At the r²SCAN-D4//ωB97X-D3(BJ) level, the gas-phase ion-pair formation e⁻ + InCl2(NMe2) → InCl2⁻ + NMe2⁺ (rearranged) + e⁻ (remark: not checked against measurements) shows a thermochemical threshold energy at 0 K of 4.87 eV.
According to optB88-vdW//rev-vdW-DF2, the elementary step SiH3Cl* → SiH3* + Cl* on RuSi(110) (CsCl structure, Ru/Si termination) precovered with 14.4 Si nm⁻² (0.97 nm² cell) (remark: the same calculation in rev-vdW-DF2 missed its lab check on clean surfaces' barriers; it binds differently on the clean surface) has an energy of the transition state less that on the clean surface, both relative to the gas of 1.18 eV.
At the PBEsol on r²SCAN geometries level, a K-on-W substitution in trigonal W2C [No. 162] (remark: not checked against measurements) shows a solution energy (against bulk K and bulk W) of 5.44 eV.
At the PBE0-D3(BJ)/SMD//B3LYP-D4 level, the aqueous oxidation of the Si-Si bond of Si(SiH3)2F-SiH3 (a cluster model of silicon) by ClO⁻ (3 further explicit waters, etchant at 1 mol/L, multistep oxidation) (remark: this method missed its lab check; no saddle was found, so a constrained structure stands in for it) shows a Gibbs energy of the first transition state relative to the separated reactants (Si-O forms, 25 °C) of 39.9 kJ/mol.
According to CCSD(T)//ωB97X-D3(BJ), the gas-phase dissociation NbCl5(NH3) → NbCl5 + NH3 (remark: not checked against measurements) has a bond dissociation energy at 0 K of 1.11 eV.
At the HSE06-D3(BJ)//r²SCAN+rVV10 level, the etch step ClF3(g) → ClF2 (near the surface, with no covalent bond to it) + F (on 1 Se), where the ClF2 is held as an anion (ClF3 breaking its Cl-F bond) on monolayer WSe2 (1.51 nm² cell) (remark: its k-points omit Γ, so the gap may be too wide) shows a calculated gap of the thin slab with its surface states (before the step) of 2.17 eV, a highest occupied level of the slab (before the step, relative to vacuum) of -5.55 eV, a lowest unoccupied level of the slab (before the step, relative to vacuum) of -3.38 eV and a calculated gap of the thin slab with its surface states (with the products adsorbed) of 1.61 eV.
At the ωB97M-V//ωB97X-D3(BJ) level, the gas-phase formation of W(PH2)Cl4 and HCl from WCl5 and PH3 by protonolysis (remark: this method missed its lab check on activation energies; strong spin-orbit coupling is left out) shows an activation enthalpy at 298 K (from separated reactants, doublet path) of 69.4 kJ/mol.
According to r²SCAN+rVV10, polar orthorhombic (Pca21) ZrO2 with Ge on 3.12% of the cation sites and Ti on 3.12% of the cation sites (stress-free, one quasi-random Zr30GeTiO64 cell, lowest unconstrained path found for polarization reversal in 32 formula units) (remark: not checked against measurements) has a switching barrier of 11.9 meV per formula unit.
According to r²SCAN+rVV10, the etch step (*N)2(*NH)SiF + HF(g) + HF(g) → (*N)(*NH)SiF2 + *NH + HF(g) (HF breaking the Si-N back bond (to *N), with a second HF as the proton's relay) on β-Si3N4(0001) surface with 6.0 F atoms and 6.0 NH groups per nm² (1.50 nm² cell) has a zero-point correction to the co-adsorption energy of both molecules before reaction of 0.16 eV.
At the r²SCAN on PBEsol geometries level, an interstitial carbon atom at a ⟨100⟩-type edge dislocation in cubic W [No. 229] (Burgers vector ⟨100⟩, line along ⟨011⟩, glide plane (011), one defect per 8.9 Å of line) (remark: this method missed its lab check) shows a binding energy to the dislocation (positive if they attract) of 3.14 eV.
According to optB88-vdW//rev-vdW-DF2, CH3CH(CH3)CH3 adsorbed on Al-terminated γ-TiAl(110) precovered with 4.4 Al(CH3) per nm² (1.37 nm² cell) (remark: the same calculation in rev-vdW-DF2 missed its lab check on clean surfaces) has an adsorption energy (negative if bound) of -0.47 eV and a change in adsorption energy from the clean surface (positive if weaker) of -0.07 eV.
According to B3LYP-D4/C-PCM with 12 explicit outer waters, [Cu(C10H13N2O8)(H2O)]2- in aqueous media (tetrahedral, singlet, ligand bound by 1 amine N and 2 carboxyl O, protonated at amine N; ligand, in any protonation state: ethylenediaminetetraacetate) has a mean bond length from Cu to the ligand's carboxyl O of 2.166 Å, a mean bond length from Cu to the ligand's amine N of 2.168 Å, a mean bond length from Cu to water of 2.031 Å, a number of hydrogen bonds donated to the outer waters of 1 and a number of hydrogen bonds accepted from the outer waters of 11.
According to DFT (r2SCAN), the SnS-type monolayer Ge2STe with Ge and S in the upper half and Ge and Te in the lower half (relaxed from a polar start) (remark: not checked against measurements; another form is lower than the polar one) has a valence band maximum relative to the vacuum above of -4.758 eV and a conduction band minimum relative to the vacuum above of -3.362 eV.
According to rev-vdW-DF2//r²SCAN+rVV10, the reaction Hf* + 4 F* + Hdmae(g) → Hf vacancy + HfF3(dmae)(g) + HF(g) (dmae = 2-dimethylaminoethoxide) at a top Hf atom (originally bonded to 6 F; already out on the surface, 6.3 Å from its lattice site) on fluorinated m-HfO2(-111), F areal density 18.3 × 10¹⁴ cm⁻² (in a rebuilt form of the surface, 1.31 nm² cell) (remark: r2SCAN+rVV10 missed its lab check on which materials etch; the surface has many rebuilt forms, and lower ones may exist; the surface is metastable, as it has a lower form) has an overall reaction energy per atom removed of 1.77 eV.
According to ωB97M-V/SMD//B3LYP-D4, the first transition state in the aqueous cleavage of the Y-O bond of Y(OH)2(H2O)-OY(OH)2(H2O) (a cluster model of Y2O3) by HF2⁻ (3 further explicit waters, etchant at 1 mol/L, a path on which the metal first binds the new group; at this point: Y-F forms) has an intrinsic atomic orbital charge on the central Y of 1.39 e.
At the G0W0@ωB97X-D3(BJ)//ωB97X-D3(BJ) level, gaseous TaH2Cl (name: chlorodihydridotantalum) (remark: not checked against measurements) shows a binding energy of occupied level 7 (counted from the highest, with levels of like energy grouped) of 14.0 eV and a binding energy of occupied level 8 (counted from the highest, with levels of like energy grouped) of 25.1 eV.
At the harmonic transition-state theory on optB88-vdW//rev-vdW-DF2 level, the elementary step BI3* + * → BI2* + I* on Mo(321) (remark: the same calculation in rev-vdW-DF2 missed its lab check on barriers; an adsorbate has partly split; the saddle is mainly another motion than the bond's breaking; a reactant or product has no intact minimum; further bonds break past the saddle) shows a log10 of the forward rate constant in s⁻¹ (200 °C) of 10.6, a log10 of the forward rate constant in s⁻¹ (300 °C) of 11.0 and a log10 of the forward rate constant in s⁻¹ (400 °C) of 11.2.
According to HSE06 on r²SCAN geometries, an In atom (bonded to 5 O; to 6 O without the defect; 2.61 Å from the defect) at an O vacancy (charge +2; the missing O was bonded to 3 In and 1 Zn; nearest metals In at 2.3 Å, In at 2.3 Å, In at 2.6 Å, Zn at 2.7 Å and In at 3.3 Å) in amorphous In-Zn oxide (In:Zn = 2:1) (remark: such values missed their lab check, which had only other elements; a learned potential made the glass; includes a lasting rearrangement of the glass) has a quadrupole coupling C_Q of ¹¹⁵In of 305 MHz.
At the harmonic transition-state theory on rev-vdW-DF2 level, Ir(acac)3* → Ir(acac)2* + acac* on H-precovered Ir(211) (5.5 H/nm²) (1.82 nm² cell, acac: acetylacetonate) (remark: this method missed its lab check on clean surfaces' barriers; DFT didn't follow the whole path; may be too fast, as any rise to the separated fragments isn't counted) shows a log10 of the forward rate constant in s⁻¹ (200 °C) of 2.3, a log10 of the forward rate constant in s⁻¹ (300 °C) of 4.5 and a log10 of the forward rate constant in s⁻¹ (400 °C) of 6.0.
At the rev-vdW-DF2 level, Si-precovered Ru(10-15) (17.7 Si per nm²) with adsorbed CH3NC(CH3)NCH2 (1.35 nm² cell) (remark: an adsorbed state may be short-lived; the layer is metastable) shows a shortest bond from adsorbate C to surface Si of 1.99 Å, a shortest bond from adsorbate N to surface Si of 1.82 Å, a longest C-N bond length within the adsorbate of 1.48 Å and a C-C bond length within the adsorbate of 1.50 Å.
According to DFT-PBEsol, the band of the bend of NH bonded to N and two Rh (the lower in wavenumber of 2 such; one mode per cell) at the reacting site after the step N2H4 → NHNH2* + H* (N2H4 dissociates at a bond to H) on clean Rh(111) (1.0 nm² cell) (remark: such values missed their lab check in r2SCAN+rVV10; the product may have lower forms) has a harmonic wavenumber of 658 cm-1.
According to PBEsol on r²SCAN geometries, an Y-on-Al substitution in cubic RuAl [No. 221] (rich limits set by the pure elements or spontaneous vacancies, ignoring other compounds) (remark: not checked against measurements) has a solution energy (Ru-rich, Y from bulk Y) of 0.58 eV and a solution energy (Al-rich, Y from bulk Y) of 1.83 eV.
At the r²SCAN+rVV10 level, RuCp2 adsorbed on bare GaP(110) (coverage 0.80 per nm², intact) shows a shortest bond from adsorbate C to surface Ga of 2.53 Å, a largest change in Ru-C bond length on adsorption of -0.023 Å and a largest change in C-C bond length on adsorption of 0.018 Å.
According to DFT (r2SCAN), Li and P co-doped wurtzite AlN (12.5% and 12.5% of cation sites, respectively) (stress-free, one quasi-random Al36Li6P6N48 cell, uniform polarization reversal through the layered hexagonal structure) (remark: not checked against measurements) has a switching barrier of 159.2 meV per formula unit, an energy of the reversed state relative to the start, with the dopants left in place of -52.8 meV per formula unit and a spontaneous polarization (half the charge switched along c) of 130.6 μC/cm².